Computed values

## W3CoB3 in Cmcm, orthorhombic, Nb substituting for W (15-fold site), 1 in 18
LDA results
electronic density of states near the Fermi level (within about 0.4 eV): 0.443 states/eV per atom

## La6Ru2Zn in C2/m, monoclinic, Al substituting for Zn, 1 in 4
r²SCAN results
electronic density of states near the Fermi level (within about 0.4 eV): 0.949 states/eV per atom

## Ta2Mo2Se7Te in Pm
LDA results
electronic density of states near the Fermi level (within about 0.4 eV): 0.583 states/eV per atom

## Ba3ZrRu2O9 in P63/mmc, Ag substituting for Ru, 1 in 4
LDA results
electronic density of states near the Fermi level (within about 0.4 eV): 0.500 states/eV per atom

## W3ReSe4Te4 in Imm2
LDA results
electronic density of states near the Fermi level (within about 0.4 eV): 0.224 states/eV per atom

## Ru2IrCo2 in Cm, monoclinic
GAM results
electronic density of states near the Fermi level (within about 0.4 eV): 1.301 states/eV per atom
spin polarisation in the vicinity of the Fermi level: -18.58 %
highest spin moment of any atom: 1.812 Bohr magnetons

## HfTi4N4 in I4/m, tetragonal, Pb substituting for Ti, 1 in 16
HSE06 results
electronic density of states near the Fermi level (within about 0.4 eV): 0.337 states/eV per atom

## Sc2Ir5B4 in Fmmm, neutral B vacancy, 33-atom cell
PBEsol results
electronic density of states near the Fermi level (within about 0.4 eV): 0.300 states/eV per atom

## Sr3RhIn3Sn2 in P31m, neutral In vacancy, 27-atom cell
rev-vdW-DF2 results
remark: doubtful: the average over energy may be far from the value at the Fermi level itself, and can even change the other way
electronic density of states near the Fermi level (within about 0.4 eV): 0.571 states/eV per atom

## La3Sn4Bi in I4/mcm, tetragonal, neutral Sn-on-Bi antisite, 32-atom cell
LDA results
electronic density of states near the Fermi level (within about 0.4 eV): 0.534 states/eV per atom

## Ba6IrPt2 in R-3, rhombohedral, Cu substituting for Ir, 1 in 4
r²SCAN results
electronic density of states near the Fermi level (within about 0.4 eV): 0.649 states/eV per atom

## beta-Ti3Au in Pm-3n, cubic, Ni substituting for Au, 25% Ni
HSE12s results
electronic density of states near the Fermi level (within about 0.4 eV): 0.761 states/eV per atom

## NbW2Mo5 in I4/mmm
AM05 results
electronic density of states near the Fermi level (within about 0.4 eV): 0.504 states/eV per atom

## Hf3Te2 in I4/mmm, tetragonal, Co substituting for Hf (10-fold site), 1 in 15
rVV10 results
electronic density of states near the Fermi level (within about 0.4 eV): 0.554 states/eV per atom
spin polarisation in the vicinity of the Fermi level: -0.35 %
net spin magnetization integrated over the cell: 2.187 Bohr magnetons
highest spin moment of any atom: 1.706 Bohr magnetons

## Rh2Sn in Pnma
HSE06 results
electronic density of states near the Fermi level (within about 0.4 eV): 0.520 states/eV per atom

## Ni2Ge in P-62m, Zn substituting for Ge (site 1 of 2), 1 in 9
HSE06 results
remark: doubtful: it relaxed to a cell whose proportions differ from the given one's by over 8%
electronic density of states near the Fermi level (within about 0.4 eV): 0.330 states/eV per atom

## CoCu2Al8 in C2/m, monoclinic
LDA results
electronic density of states near the Fermi level (within about 0.4 eV): 0.320 states/eV per atom

## RhPt2Zn in Cmmm, orthorhombic, Ni substituting for Rh, 1 in 8
HSE06 results
electronic density of states near the Fermi level (within about 0.4 eV): 0.545 states/eV per atom

## SrCuO2 in Cmcm, orthorhombic, Al substituting for Cu, 1 in 8
r2SCAN+rVV10 results
electronic density of states near the Fermi level (within about 0.4 eV): 0.221 states/eV per atom

## Zr4CN in F222, orthorhombic
PBEsol results
electronic density of states near the Fermi level (within about 0.4 eV): 0.595 states/eV per atom

## Sr3PtIn3Sn2 in P-62m, hexagonal
LDA (VWN) results
electronic density of states near the Fermi level (within about 0.4 eV): 0.461 states/eV per atom

## Zr5AlSb3 in P6_3/mcm, hexagonal, neutral Zr-on-Al antisite, 36-atom cell
r²SCAN results
electronic density of states near the Fermi level (within about 0.4 eV): 0.521 states/eV per atom

## Pt3TeS2Se3 in P3m1, trigonal, neutral Pt vacancy (next to 3 Se and 3 Te), 36-atom cell
HSE06+D3(BJ) results
electronic density of states near the Fermi level (within about 0.4 eV): 0.136 states/eV per atom

## Pt3Cu5 in Cmmm, orthorhombic, neutral Cu-on-Pt antisite (next to 8 Cu and 4 Pt), 32-atom cell
r²SCAN results
electronic density of states near the Fermi level (within about 0.4 eV): 0.584 states/eV per atom